Calculated properties

## monoclinic Hf3SSe3Te2 (space group Cm)
mBEEF results
remark: doubtful: it includes the strain energy of another functional's geometry
E_form: -1.3 eV atom⁻¹

## monoclinic C6H8P2 (space group P2_1/c)
HSE06+D3 results
computed smallest direct gap: 2.050 eV
reciprocal of the direction-averaged inverse hole effective mass: 0.655 m_0

## hexagonal BeRbSb (space group P6_3/mmc)
r2SCAN+D4 results
m_e*: 0.38 m_0

## hexagonal AcCsSe2 (space group P6_3/mmc)
DFT-HSE06 results
cell volume per atom: 39 A^3/atom

## orthorhombic Au4GaNi (space group Cmmm)
DFT-r2SCAN results
crystal density: 15.99 g/cm³
mean nearest-neighbor separation: 2.684 angstrom
a: 3.952 angstrom
unit cell dimension b: 11.71 angstrom
c-axis lattice parameter: 4.111 angstrom
mean bond length between the Ni site and its 12 nearest neighbours: 2.760 angstrom

## orthorhombic CuNiPdSn (space group Pmmm)
DFT-PBEsol results
transverse elastic wave velocity in the polycrystal: 2.408 km/s
Debye temperature derived from elastic moduli: 334.3 K

## orthorhombic Cd6SSe2Te3 (space group Pmm2)
N12 results
lowest zone-center optical phonon frequency (negative if imaginary): 20.42 1/cm

## rhombohedral Nb7Ni6 (space group R-3m), under 20 GPa
DFT-PBEsol results
cell volume per atom: 13 A^3/atom

## Mg2Ge5ZnO8 (space group P4mm), on the lattice of Mg2Sn5ZnO8
DFT-HSE06 results
computed energy band gap: 1.1 eV

## Cs3KRb2O6 (space group Imm2), -1.2% biaxial strain in the (001) plane
DFT-HSE06 results
m_e*: 0.66 m_0

## orthorhombic ordered TiSn0.5Si0.5O4 (space group Imm2)
DFT-r2SCAN results
m_e*: 1.67 m_0

## B2 CoFe (space group Pm-3m)
DFT-PBEsol results
a: 2.801 angstrom
crystal density: 8.677 g/cm³
mean nearest-neighbor separation: 2.425 angstrom
experiment: a = 2.855 Å (CsCl type (B2)), density = 8.23 g/cm³ (wairauite, calculated from X-ray cell)

## tetragonal CGa2Lu4 (space group I4/mmm)
DFT-HSE06 results
bulk modulus K: 72 GPa

## AgAuNiSn (space group P3m1)
DFT-r2SCAN results
electronic DOS in a window of about ±0.2 eV centered on the Fermi energy: 0.361 states/eV per atom
avg. Fermi velocity v_F: 6.283 10⁵ m/s

## TaRuFeAl (space group F-43m)
optB88-vdW results
Poisson's ratio (Voigt–Reuss–Hill average): 0.270
longitudinal wave speed c_L in a polycrystal: 6.041 km/s
transverse elastic wave velocity in the polycrystal: 3.389 km/s
Debye temperature derived from elastic moduli: 467.1 K

## hexagonal N5Nb2Ti3 (space group P-6m2), at the lattice parameters of Nb2Mo3N5
DFT-PBEsol results
net magnetic moment μ: 0.1 μB/atom

## orthorhombic HfO2 (space group Pbcn), uniaxially strained by +1.5% along [001]
DFT (LDA) results
reciprocal of the direction-averaged inverse hole effective mass: 3.392 m_0

## tetragonal InMn2Rh3 (space group P4/mmm), uniaxially strained by +1.6% along [001]
LAK results
cell volume per atom: 16 A^3/atom

## monoclinic Rh7Sn3 (space group C2/m), uniaxially strained by -1.5% along [010]
DFT-PBEsol results
electronic DOS in a window of about ±0.2 eV centered on the Fermi energy: 0.651 states/eV per atom
strain energy: 1.961 meV atom⁻¹
uniaxial tensile stress (negative in compression): -2.585 GPa

## tetragonal AgNiPd4Sn2 (space group P4/nmm), at the lattice parameters of Pd4AgAuSn2
DFT-r2SCAN results
electronic DOS in a window of about ±0.4 eV centered on the Fermi energy: 0.551 states/eV per atom

## rhombohedral Ca4Se3 (space group R-3m), ε_biax = +0.5% in the (11-20) plane
PET-OMAD-S (machine-learned potential) results
strain energy: 0.298 meV atom⁻¹
mean in-plane normal stress in the tension-positive convention: 0.348 GPa

## tetragonal LuO4Ta (space group I4_1/amd)
DFT-r2SCAN results
E_form: -3.4 eV atom⁻¹

## Sc4AuAg2In (space group R-3m)
PET-OMAD-S (machine-learned potential) results
shear modulus (VRH average): 32.32 GPa
polycrystalline Young's modulus (Hill): 86.44 GPa
C11: 141.8 GPa
C12: 71.29 GPa
C13: 51.89 GPa
C33: 162.8 GPa

## triclinic As2CuO6 (space group P-1), uniaxially strained by -0.8% along [010]
PBEsol+DMFT results
highest long-lived on-site d-electron moment in the paramagnetic (PM) phase: 0.842 Bohr magnetons
instantaneous d-shell moment (maximum over sites): 0.933 Bohr magnetons

## tetragonal AgCo3Ni4 (space group P4/mmm), at the lattice parameters of Co3CuNi4
DFT-PBEsol results
net magnetic moment μ: 0.9 μB/atom

## cubic CrZn (space group Pm-3m)
DFT-r2SCAN results
cell volume per atom: 15 A^3/atom

## rhombohedral B2In2PSb3 (space group R3m)
PET-OMAD-S (machine-learned potential) results
cell volume per atom: 22 A^3/atom

## triclinic C7H9NO6S (space group P-1), under 0.5 GPa
r2SCAN+D4 results
computed energy band gap: 3.5 eV

## 3R-Ta2CS2 (space group R-3m), +1% biaxial strain in the (0001) plane
HSE06+D3(BJ) results
electronic DOS in a window of about ±0.2 eV centered on the Fermi energy: 0.238 states/eV per atom
strain energy: 3.629 meV atom⁻¹
mean in-plane normal stress in the tension-positive convention: 3.771 GPa

## monoclinic HfMoSe8Sn2 (space group C2/m), ε_biax = -0.75% in the (010) plane
rev-vdW-DF2 results
net magnetic moment μ: 0.0 μB/atom

## monoclinic AuCl3 (space group P2_1/c), ε_biax = +2.25% in the (001) plane
DFT (LDA) results
strain energy: 1.178 meV atom⁻¹
mean in-plane normal stress in the tension-positive convention: 0.395 GPa

## 1T-SiTe2, uniaxially strained by +3% along [11-20]
HSE06+D3(BJ) results
computed energy band gap: 0.0 eV